First-principles data

formula & symmetry & case & method & remark & result & lab value \\
\hline
Ru2CoCuAl4 & P4mm & (110) surface, 4.2 Å film & DFT-HSE06 & - & density of states within about 0.2 eV of the Fermi level 0.346 states/eV per atom; spin polarisation near the Fermi level -2.99 %; largest spin moment on one atom 1.736 μB & - \\
Cs2PdAuO4 & Amm2, #38 & - & HSE12s & - & density of states within about 0.4 eV of the Fermi level 0.382 states/eV per atom & - \\
NbPd12Sn3 & P4/mmm, #123 & Sb on the Sn site (Sb_Sn) (site 2 of 2), 1 in 6 & r2SCAN+SOC & - & density of states within about 0.4 eV of the Fermi level 0.394 states/eV per atom & - \\
CsKSiH6(110) & F-43m, #216 & 11.4 Å film & DFT-PBEsol & - & electron affinity 2.19 eV & - \\
In4PAs2Sb & I-4, #82 & - & optB88-vdW & - & calculated gap between filled and empty levels 0.000 eV & - \\
Mg4YPt2 & P42/mnm, #136 & - & DFT-PBEsol & - & formation energy -0.63 eV per atom & - \\
PtAuAg10 & Cm, #8 & - & EAM (force field) & - & transverse speed of sound in a polycrystal 1.673 km/s; elastic Debye temperature 219.0 K & - \\
Heusler ScPd2Sn & Fm-3m & (110) surface, 4.6 Å film & r2SCAN+SOC & - & surface energy 1.17 J/m² & - \\
LuPd2Si & Pnma & - & OFR2 & - & density of states within about 0.4 eV of the Fermi level 0.377 states/eV per atom & - \\
Mg4Rh3Cu(100) & I4/mmm, #139 & 6.6 Å film & HISS & - & work function 4.28 eV & - \\
Y2SiSe & P4/mmm, #123 & neutral vacancy on the Y sublattice (V_Y) (next to 4 Se and 2 Si), 32-atom cell & DFT-r2SCAN & - & density of states within about 0.4 eV of the Fermi level 0.328 states/eV per atom & - \\
Pd & R-3m & (0001) surface, 6.8 Å film & DFT-PBEsol & - & calculated band gap 0.00 eV & bulk Pd (phase not stated): band gap 0 eV (a metal, no gap) \\
Ru2GeSi & P21 & (001) surface, 4.8 Å film & DFT-r2SCAN & - & work function 4.72 eV & - \\
HfZr2C3 & P-3m1 & (10-10) surface, 5.7 Å film & WC & doubtful & work function 3.58 eV & - \\
Ga3AlAs2Sb2 & C2, #5 & neutral Ga-on-Al antisite defect (Ga_Al), 32-atom cell, from the pure elements & DFT-r2SCAN & - & formation energy 0.19 eV & - \\
Mg5Ag6Al & C2/m, #12 & neutral Al-on-Ag antisite defect (Al_Ag) (next to 6 Ag, 1 Al and 7 Mg), 24-atom cell & r2SCAN+D3(BJ)-ATM & - & density of states within about 0.4 eV of the Fermi level 0.257 states/eV per atom & - \\
K2NiF4-type dibarium stannate & - & Ag on the Sn site (Ag_Sn), 1 in 5 & DFT-r2SCAN & - & lattice constant a 4.175 Å; lattice constant c 13.21 Å; mean distance from the doped site to its 6 nearest neighbours 2.102 Å; change in volume per atom 0.055 % & - \\
CoNi2 & - & thin (0001)-oriented layer, about 12 Å thick ({111} on the underlying cubic axes), with Cu for the outermost Ni & PBEsol+DMFT & - & largest lasting moment of a d shell in the paramagnet 0.964 μB; largest instantaneous moment of a d shell 1.641 μB; mass enhancement of the quasiparticles 2.369 & - \\
zirconium orthogermanate & I41/amd, #141 & - & r2SCAN+rVV10 & - & mean electron effective mass 0.65 electron masses & - \\
tungsten dioxydichloride & - & S on the Cl site (S_Cl) in a sheet, 25% S & DFT-HSE06 & doubtful & electron affinity 6.66 eV & - \\
RbFeO6I(11-20) & P312, #149 & 7.5 Å film & vdW-DF-cx & - & ionization potential 6.29 eV & - \\
NiCu3 & I4/mmm & - & MEAM (force field) & - & volume 11.6 Å³ per atom & - \\
Na2LiSc6Nb3N12 & Fmm2, #42 & - & DFT-PBEsol & doubtful & mean electron effective mass 0.50 electron masses & - \\
Mg4La5Al(110) & P4/mmm, #123 & 5.5 Å film & DFT-HSE06 & - & calculated band gap 0.00 eV & - \\
Sc15TaAg8Zn8 & I4mm & - & DFT-r2SCAN & - & density of states within about 0.4 eV of the Fermi level 0.786 states/eV per atom & - \\
Ca3Mg4 & P63/m & neutral Ca vacancy, 28-atom cell & DFT-r2SCAN & - & density of states within about 0.4 eV of the Fermi level 0.717 states/eV per atom & - \\
BiSb3Se4Te2 & P1, #1 & P on the Sb site (P_Sb) (site 2 of 3), 1 in 9 & BEEF-vdW & - & substitution energy 0.76 eV & - \\
Sc2GeS & R-3m, #166 & - & N12-SX & - & density of states within about 0.4 eV of the Fermi level 0.203 states/eV per atom & - \\
ordered CsCl0.75Br0.25 & I4/mmm, #139 & neutral vacancy on the Cl sublattice (V_Cl) (site 1 of 2), 32-atom cell, from the pure elements & PET-OMat-S (machine-learned potential) & - & formation energy 4.19 eV & - \\
Fe3As & P63/mmc, #194 & - & PBEsol+SOC & - & net magnetic moment 1.48 μB per atom & - \\
HfPdNi(100) & I4mm, #107 & 8.2 Å film & DFT-r2SCAN & - & surface energy 2.24 J/m² & - \\
Nb2Sn(001) & I4/mmm, #139 & 9.1 Å film & DFT-PBEsol & - & density of states within about 0.2 eV of the Fermi level 0.993 states/eV per atom & - \\